Calculated properties

the gas-phase protolysis ReCl5 + N2H4 → Re(NH2NH)Cl4 + HCl by transition-state theory with Eckart tunneling on ωB97M-V//ωB97X-D3(BJ) (remark: this method missed its lab check on rates; overstated, as the saddle lies below the reactants; strong spin-orbit coupling is left out) → decadic logarithm of the fraction of reactive collisions in the infinite-pressure limit at 100 °C 0.0, decadic logarithm of the fraction of reactive collisions in the infinite-pressure limit at 200 °C -0.5, decadic logarithm of the fraction of reactive collisions in the infinite-pressure limit at 300 °C -1.2, decadic logarithm of the fraction of reactive collisions in the infinite-pressure limit at 400 °C -1.7